DFT results

crystal, system, method, remark, result
a-Al2O3 on a-In3GaZn2O8, "O vacancy with added N (charge +3; spin moment 2 μB; 1.1 Å into the amorphous In3GaZn2O8 from the interface; nearest its centre are N at 0.0 Å, O at 1.2 Å and Al at 1.9 Å) in a stack", PBEsol on HSE06 geometries, atoms' shifts narrowly missed their lab check; one small model of the interface; includes a wider rearrangement of the stack; atoms move off their sites, "defect-induced ΔEB(O 1s) (initial state, one atom 3.0 Å from the defect center, 2nd highest of 3 distinct values there) 0.83 eV; defect-induced O 1s core-level binding energy shift (initial-state approximation, single atom at 3.0 Å from the defect centre, highest-valued of 3 groups there) 2.06 eV; defect-induced initial-state Ga 2p core-level shift for one atom 3.0 Å from the defect center 0.66 eV; defect-induced initial-state O 1s core-level shift for one atom 3.2 Å from the defect center 0.74 eV; defect-induced initial-state O 1s binding-energy shift averaged over 2 atoms 3.5 Å from the defect center (lower-valued of 2 site types at that distance) 0.32 eV; defect-induced initial-state O 1s binding-energy shift for one atom 3.5 Å from the defect center (higher-valued of 2 site types at that distance) 0.48 eV"
amorphous HfO2 on amorphous InGa3Zn2O8, "Ga vacancy with added 3 H (charge +3; spin moment 1 μB; 2.4 Å into the amorphous InGa3Zn2O8 from the interface; nearest its centre are In at 1.2 Å, O at 1.4 Å and H at 2.0 Å) in a stack", PBEsol on HSE06 geometries, atoms' shifts narrowly missed their lab check; one small model of the interface; includes a wider rearrangement of the stack; an unsure alignment; atoms move off their sites, defect-induced initial-state O 1s core-level shift for one atom 3.0 Å from the defect center 1.89 eV; defect-induced initial-state Hf 4f core-level shift for one atom 3.1 Å from the defect center 0.42 eV; defect-induced initial-state O 1s core-level shift for one atom 3.4 Å from the defect center 0.57 eV; defect-induced initial-state In 3d core-level shift for one atom 3.4 Å from the defect center 0.90 eV; defect-induced initial-state Zn 2p core-level shift for one atom 3.5 Å from the defect center 0.08 eV; defect-induced initial-state In 3d core-level shift for one atom 3.5 Å from the defect center 0.30 eV
"Hf0.5Zr0.5O2 (orthorhombic, (100) orientation) on SiO2 (amorphous)", "O vacancy (charge +2; 5.9 Å into the orthorhombic Hf0.5Zr0.5O2 from the interface; nearest its centre are O at 2.2 Å, Zr at 2.3 Å and Hf at 2.3 Å) in a stack", PBEsol on HSE06 geometries, atoms' shifts narrowly missed their lab check; one small model of the interface; the alloy is an ordered stand-in, defect-induced initial-state O 1s core-level shift for one atom 2.2 Å from the defect center 0.59 eV; defect-induced initial-state Zr 3d core-level shift for one atom 2.3 Å from the defect center 0.37 eV; defect-induced initial-state Hf 4f core-level shift for one atom 2.3 Å from the defect center 0.27 eV; defect-induced initial-state Zr 3d core-level shift for one atom 2.4 Å from the defect center 0.16 eV; defect-induced initial-state O 1s core-level shift for one atom 2.4 Å from the defect center 0.56 eV; defect-induced initial-state O 1s core-level shift for one atom 2.5 Å from the defect center 0.39 eV
Si4O5N2 on Si(001), "regular Si-Si bond with added O (charge 0; 0.9 Å into the Si from the interface; nearest its centre are O at 0.3 Å, Si at 1.6 Å and Si at 1.6 Å) in a stack", PBEsol on HSE06 geometries, atoms' shifts narrowly missed their lab check; one small model of the interface, "defect-induced initial-state O 1s core-level shift for one atom 3.2 Å from the defect center -0.08 eV; change in Si 2p binding energy on introducing the defect (initial-state model, 2-atom average at 3.4 Å from the defect centre) 0.06 eV; defect-induced initial-state O 1s core-level shift for one atom 3.7 Å from the defect center 0.07 eV; defect-induced initial-state Si 2p core-level shift for one atom 3.8 Å from the defect center -0.05 eV; defect-induced initial-state Si 2p core-level shift for one atom 3.9 Å from the defect center 0.07 eV; defect-induced initial-state Si 2p core-level shift for one atom 4.0 Å from the defect center -0.09 eV"